Simulation summary

rev-vdW-DF2//r2SCAN+rVV10 gives the etch step (*Si)3Si(NH2) + HF(g) → (*Si)2SiF(NH2) + *SiH (HF breaking the Si-Si back bond) on H/Si(111) at a coverage of one H on every top-layer Si atom (1.15 nm² supercell) (remark: r2SCAN+rVV10 missed its lab check on barriers) an activation energy from the adsorbed state of 1.89 eV, an E<sub>TS</sub> (relative to separated reactants) of 1.37 eV and a reverse barrier height of 1.67 eV.
rev-vdW-DF2//r2SCAN+rVV10 predicts that the reaction O-H* + AlMe2(OiPr) → O-AlMe(OiPr)* + CH4 (AlMe2(OiPr) = isopropoxodimethylaluminium) on methylated amorphous SiO<sub>2</sub> with 2.8 Si-CH<sub>3</sub>/nm² and 1.4 OH/nm² (model of SiOCH) (1.45 nm² surface unit cell) (remark: r2SCAN+rVV10 missed its lab check on barriers; one patch of a glass that a learned potential made; the slab may have a lower form) has an activation barrier from the adsorbed state of 0.40 eV and an apparent activation energy relative to the separated reactants of -0.63 eV.
RPBE//r2SCAN+rVV10 gives the etch step (*N)2(*NH)SiF + NH3(g) → (*N)2SiF(NH2)···*NH2 (NH3 adding across the Si-N back bond (to *NH)) on β-Si3N4(0001) with 6.0 NH2 and 6.0 NH per nm² (1.50 nm² cell) (remark: r2SCAN+rVV10 missed its lab check on barriers; a higher saddle may lie on the way) an activation energy from the adsorbed state of 2.71 eV, an E<sub>TS</sub> (relative to separated reactants) of 2.63 eV and a reverse barrier height of 0.62 eV.
RPBE//r2SCAN+rVV10 gives the reaction Ge2H6(g) → Ge2H5* + H* (dissociative adsorption; Ge2H5 goes to the Ge atom and H to the Si atom) at neighbouring atoms of two dimers in one row (bare Si and bare Ge) on clean Si(001) 2×1 (surface cell area 2.36 nm²) (remark: r2SCAN+rVV10 missed its lab check on barriers) an activation energy from the adsorbed state of 0.27 eV, a TS energy vs. separated reactants of 0.35 eV, an activation energy of the reverse reaction of 1.58 eV and an overall activation energy, largest rise from any state to a later one of 0.35 eV.
HSE06-D3(BJ)//r2SCAN+rVV10 gives the reaction N-H* + Ru(cymene)(chd) → N-Ru(chd)(cymene·H)* (Ru(cymene)(chd) = (1,3-cyclohexadiene)(p-cymene)ruthenium) on AlN(0001) with 3/4 ML NH<sub>2</sub> and 1/4 ML NH<sub>3</sub> on the top-layer Al atoms (1.00 nm² surface unit cell) (remark: r2SCAN+rVV10 missed its lab check on barriers; a lower path may exist; crowded by its periodic images; the polar slab has an unscreened field) an activation barrier from the adsorbed state of 2.88 eV and an apparent activation energy relative to the separated reactants of 1.93 eV.
rev-vdW-DF2//r2SCAN+rVV10 predicts that the reaction Ge-H* + SiH3Cl → Ge-SiH2Cl* + H2 on Ge(100)-(2×1) with two H per dimer, one on each dimer atom (1.28 nm² surface unit cell) (remark: r2SCAN+rVV10 missed its lab check on barriers) has an activation barrier from the adsorbed state of 1.84 eV and an apparent activation energy relative to the separated reactants of 1.58 eV.
r2SCAN+rVV10 predicts that the reaction Ru(dmbd)(CO)3 → Ru(dmbd)(CO)2* + CO* (Ru(dmbd)(CO)3 = tricarbonyl(2,3-dimethylbutadiene)ruthenium) at a full inhibitor layer of acetylacetone (enol) (bound by Hacac → C5H7O2* + ½ H2; 3.4 per nm²), less one molecule per cell, on clean TiN(100) surface (1.78 nm² surface unit cell) (remark: not checked against measurements; its electronic state is in doubt) has an activation barrier from the adsorbed state of 1.09 eV.